{"compound": "BaAgAu", "space_group": "P-6m2", "method": "r2SCAN", "spectral reflectance R(λ) at 450 nm [%]": 52, "spectral reflectance R(λ) at 550 nm [%]": 56, "spectral reflectance R(λ) at 633 nm [%]": 56, "spectral reflectance R(λ) at 650 nm [%]": 56}
{"compound": "Y3Cu2Zn", "space_group": "P4/mmm", "method": "r2SCAN", "absorption cross section per unit volume of a small sphere in water from 400 to 700 nm [μm²/μm³]": 24, "absorption cross section per unit volume of a small sphere in water from 700 to 1350 nm [μm²/μm³]": 8.4}
{"compound": "Mg3Ba", "space_group": "Cmcm", "method": "r2SCAN", "imaginary dielectric function ε2 (interband only) at 0.5 eV": 74, "imaginary dielectric function ε2 (interband only) at 0.75 eV": 56, "imaginary dielectric function ε2 (interband only) at 1 eV": 33, "imaginary dielectric function ε2 (interband only) at 1.25 eV": 34, "imaginary dielectric function ε2 (interband only) at 1.5 eV": 28, "imaginary dielectric function ε2 (interband only) at 2 eV": 16}
{"compound": "BiBaAs2", "space_group": "C2/m", "method": "r2SCAN+rVV10", "spectral reflectance R(λ) at 450 nm [%]": 43, "spectral reflectance R(λ) at 550 nm [%]": 46, "spectral reflectance R(λ) at 633 nm [%]": 45, "spectral reflectance R(λ) at 650 nm [%]": 44}
{"compound": "Zn3AgPd", "space_group": "P2_1/m", "method": "r2SCAN", "Pd 4d partial density of states at the Fermi level per eV per Pd atom": 0.16, "Ag 4d partial density of states at the Fermi level per eV per Ag atom": 0.038, "Zn 3d partial density of states at the Fermi level per eV per Zn atom": 0.005}
{"compound": "ZnCu4Ca2Ge3", "space_group": "P-4m2", "method": "r2SCAN", "absorption cross section per unit volume of a small sphere in water from 400 to 700 nm [μm²/μm³]": 28, "absorption cross section per unit volume of a small sphere in water from 700 to 1350 nm [μm²/μm³]": 5.3}
{"compound": "Zn3Nb4Ti2C3", "space_group": "C2/c", "method": "r2SCAN", "Ti 3d partial density of states at the Fermi level per eV per Ti atom": 1.08, "Nb 4d partial density of states at the Fermi level per eV per Nb atom": 0.84, "Zn 3d partial density of states at the Fermi level per eV per Zn atom": 0.025, "C 2p partial density of states at the Fermi level per eV per C atom": 0.066}
{"compound": "ordered SrSe0.5S0.5", "space_group": "P4/nmm", "method": "r2SCAN+rVV10", "average Bader charge of Sr [e]": 1.51, "average Bader charge of Se [e]": -1.49, "average Bader charge of S [e]": -1.53}
{"compound": "L12 Pt3Pb", "space_group": "Pm-3m", "method": "r2SCAN", "average Bader charge of Pt [e]": -0.32, "average Bader charge of Pb [e]": 0.97}
{"compound": "VHfCrO6", "space_group": "P4_2nm", "method": "r2SCAN+U", "formation enthalpy [eV per atom]": -2.78}
{"compound": "Ni2PtAl", "space_group": "I-4m2", "method": "r2SCAN", "unscreened Drude plasma frequency ħω_p [eV]": 5.26, "minimum unscreened plasma energy over polarizations [eV]": 4.63, "lowest bulk plasmon energy [eV]": 18.68, "plasmonic quality factor −ε1/ε2 at 633 nm": 0.34, "solar absorptivity of the opaque material [%]": 36, "T_vis of a 10 nm film [%]": 20}
{"compound": "Zr2ThBa3O9", "space_group": "P-3m1", "method": "r2SCAN", "electron effective mass for density of states calculations [m₀]": 1.2, "300 K effective density of conduction-band states NC [per cm³]": 3.3e+19, "E_CB2 − E_CB1 [eV]": 0.00, "mh* [m₀]": 1.3, "density of states effective mass of holes [m₀]": 2.3, "VB effective density of states at room temperature [per cm³]": 8.5e+19}
{"compound": "Sm3NaGeS7", "space_group": "P6_3", "method": "r2SCAN", "energy separation between the two highest valence bands [eV]": 0.00}
{"compound": "SbN2Se2", "space_group": "C2/m", "method": "r2SCAN+rVV10", "average Bader charge of Sb [e]": 1.12, "average Bader charge of N [e]": -0.01, "average Bader charge of Se [e]": -0.55}
{"compound": "Ag2BeSiTe4", "space_group": "I-4", "method": "GW (G₀W₀@r2SCAN)", "computed bandgap [eV]": 1.90}
{"compound": "C9H9Cl2NO", "space_group": "P-1", "method": "r2SCAN+rVV10", "C11 [GPa]": 17.1, "C12 [GPa]": 8.1, "C13 [GPa]": 11.8, "C22 [GPa]": 19.1, "C23 [GPa]": 6.6, "C33 [GPa]": 22.8}
{"compound": "Y2IrAuGa4", "space_group": "Amm2", "method": "r2SCAN", "C11 [GPa]": 153, "C12 [GPa]": 110, "C13 [GPa]": 49.6, "C22 [GPa]": 196, "C23 [GPa]": 81.4, "C33 [GPa]": 195}
{"compound": "InScTeO6", "space_group": "P312", "method": "r2SCAN shifted to the HSE06 gap", "n(0)": 1.95, "high-frequency dielectric constant ε∞": 3.80, "refractive index at 589 nm": 1.99, "long-wavelength Δn": 0.055, "birefringence Δn at 589 nm": 0.054, "Abbe number Vd": 37}
{"compound": "TlCmS2", "space_group": "R-3m", "method": "r2SCAN+rVV10", "nearest-neighbour distance d(Cm–S) [Å]": 2.80, "nearest-neighbour Tl–S distance [Å]": 3.23}
{"compound": "lithium zinc phosphide (LiZnP)", "space_group": "F-43m", "method": "r2SCAN", "electron effective mass [m₀]": 0.33}
{"compound": "MgRuSbO6", "space_group": "P42nm", "method": "r2SCAN", "EFG Vzz (Mg) [×10²¹ V/m²]": 0.41, "(Vxx − Vyy)/Vzz at the Mg site": 0.10, "Mg quadrupolar coupling constant CQ (absolute value) [MHz]": 1.97, "highest Mg NQR frequency [MHz]": 0.589, "EFG Vzz (Ru) [×10²¹ V/m²]": 2.10, "(Vxx − Vyy)/Vzz at the Ru site": 0.28}
{"compound": "Rb3AsO3", "space_group": "P213", "method": "r2SCAN", "electron effective mass for density of states calculations [m₀]": 5.8, "300 K effective density of conduction-band states NC [per cm³]": 3.5e+20, "E_CB2 − E_CB1 [eV]": 0.00, "mh* [m₀]": 8.6, "density of states effective mass of holes [m₀]": 15, "VB effective density of states at room temperature [per cm³]": 1.4e+21}
{"compound": "AuNiV2", "space_group": "P4/mmm", "method": "r2SCAN", "formation enthalpy [eV per atom]": -0.11}
{"compound": "Ba2CuRuO6", "space_group": "I4/mmm", "method": "r2SCAN", "nearest-neighbour Ru–O distance [Å]": 1.91, "nearest-neighbour Cu–O distance [Å]": 1.97, "nearest-neighbour Ba–O distance [Å]": 2.77}